First-principles data

At the scalar-relativistic MP2 level, a two-atom system of uncharged Na and Br in free space (lowest state found, impact parameter b = 0, vs. E_cm) (remark: not checked against measurements) shows a distance of closest approach (at 1000 eV) of 0.460 Å and a distance of closest approach (at 3000 eV) of 0.3026 Å.